r2SCAN gives cubic Ti3Ge in Pm-3m a cell volume per atom of 16.0 Å³/atom.

optB86b-vdW gives tetragonal Lu3O4Br in P4/mmm a cell volume per atom of 16.2 Å³/atom.